crystal; system; method; remark; result
(111) surface of TiN with a full oxygen overlayer where the next nitrogen layer would lie and hydrogen on every third oxygen atom; "surface Ti atom (bonded to 3 O, and to O of the adsorbate; 0.7 Å above the adsorbate-free surface's top heavy atom) beside reacted N2O (split into N2 (with no bond to the surface) and O (on Ti)), surface coverage 1.08 nm⁻²"; r²SCAN ΔSCF on r²SCAN+rVV10 geometries; "its lab check passed, but had no case like this; an idealized termination; other products may be lower"; "binding energy offset of the titanium 2p3/2 photoemission peak from the substrate's own peak 0.83 eV; Ti 2p3/2 XPS shift due to initial-state effects, measured from the substrate's own peak -0.37 eV; core-hole screening contribution to the Ti 2p3/2 BE shift relative to the substrate signal 1.20 eV"
clean (001)-oriented C54 TiSi2 surface; "surface Ti atom (bonded to H and 7 Si, and to Si of the adsorbate; level with the adsorbate-free surface's top heavy atom) beside reacted Si2H6 (split into 2 × SiH3 (on Si and Ti)), surface coverage 0.64 nm⁻²"; RPBE ΔSCF on r²SCAN+rVV10 geometries; "its lab check passed, but had no case like this; the thin slab distorts; the surface is metastable, as it has a lower form; other products may be lower"; binding energy offset of the titanium 2p3/2 photoemission peak from the substrate's own peak 0.52 eV